- Mg$_2$CdZnS$_4$ in P3m1: PBEsol computed smallest direct gap 1.921 eV
- zinc sulfide (ZnS) in P3m1: HSE06 computed smallest direct gap 3.303 eV [observed: ZnS (zincblende, F-43m): band gap = 3.54 eV (300 K, direct)]
- HfSnS4 in P3m1, -0.75% biaxial strain in the (0001) plane: GW (G0W0 from HSE06) computed smallest direct gap 2.903 eV
- BAs in R-3m: B3PW91 computed smallest direct gap 3.251 eV [observed: BAs (F-43m): smallest direct gap = 4.12 eV (298 K, ellipsometry)]
- famatinite In$_{0.25}$Ga$_{0.75}$As, at 1.5 gigapascals: r2SCAN computed smallest direct gap 0.781 eV [observed: In0.25Ga0.75As (alloy, F-43m): band gap = 1.18 eV (film, strained on GaAs, optical measurement)]
- PbZn$_2$Te$_3$ in Imm2, lattice fixed to that of HgZn$_2$Te$_3$: DD-r2SCANH computed smallest direct gap 2.289 eV
- V$_2$W$_2$O$_{11}$ in R$\bar{3}$m: DD-r2SCANH computed smallest direct gap 1.984 eV
- KZnP in P4/nmm: PBEsol computed smallest direct gap 0.319 eV
- ferroelectric lithium tantalate: evGW0@r2SCAN computed smallest direct gap 5.946 eV [observed: smallest direct gap = 4.9 eV (298 K)]
- stannite Cu2HgSiTe4 in I-42m, +0.8% uniaxial strain along [100]: HSE06 computed smallest direct gap 0.807 eV
- Bi2O2Se in I4/mmm, at 7.5 GPa: LDA computed smallest direct gap 1.605 eV
- BaLuO$_6$I in P312, +3% isotropic strain within the (0001) plane: HSE06 computed smallest direct gap 4.000 eV, energy relative to the unstrained cell 20.23 meV/atom, mean in-plane stress, positive in tension 6.420 GPa
- ordered Mg$_{0.75}$Zn$_{0.25}$O in Cmmm, under biaxial strain of +2% in the (001) plane, other dimensions fixed: HSE06 computed smallest direct gap 5.013 eV
- BaCaIn2Al2Te8 in P422, -1% biaxial strain in the (001) plane: HSE06 computed smallest direct gap 1.695 eV
- Cs3SO4F in P-43m: DSH computed smallest direct gap 9.009 eV
- ZnHfN$_2$ in I$\bar{4}$2d, +0.8% isotropic strain within the (001) plane: GW (G0W0 from HSE06) computed smallest direct gap 3.988 eV